Simulation summary

| formula | space group | case | functional | heat of formation [eV/atom] |
|---|---|---|---|---|
| tetragonal H<sub>4</sub>MnN<sub>2</sub> | #137 | - | r2SCAN+U+rVV10 | -0.40 |
| orthorhombic Ga<sub>2</sub>GeN<sub>4</sub>Zn | #31 | - | r²SCAN | -0.50 |
| monoclinic ordered Sn<sub>0.125</sub>Ge<sub>0.875</sub>P<sub>2</sub> | #6 | - | r²SCAN | 0.00 |
| Ru2VO6 | P21/c | no spin | r2SCAN+U | -1.67 |
| monoclinic InPd<sub>2</sub>Pt<sub>2</sub> | #15 | - | r²SCAN | -0.35 |
| MgGeO2(OH)2 | P21 | - | r2SCAN+rVV10 | -1.90 |
| tetragonal C<sub>3</sub>Fe<sub>4</sub>Sr | #123 | - | PBEsol | 0.02 |
| Zr6AlGe | C2/m | - | r²SCAN | -0.39 |
| trigonal Al<sub>2</sub>Si | #164 | - | r²SCAN | 0.21 |
| tetragonal BeO<sub>6</sub>V<sub>2</sub> | #96 | - | HSE06 | -2.50 |
| rhombohedral AuCd<sub>2</sub>Cs | #160 | - | r²SCAN | -0.23 |
| Li5Sc6Cu6BeGa4Al | P1 | - | r²SCAN | -0.37 |
| Mn3GaN | Pm-3m | - | r²SCAN | -0.41 |
| CuHfMoS4 | Imma | - | HSE06 | -1.11 |
| tetragonal CoPt<sub>2</sub>Sc | #139 | - | r²SCAN | -0.80 |
| TaNb2C3 | P63/mmc | - | r²SCAN | -0.64 |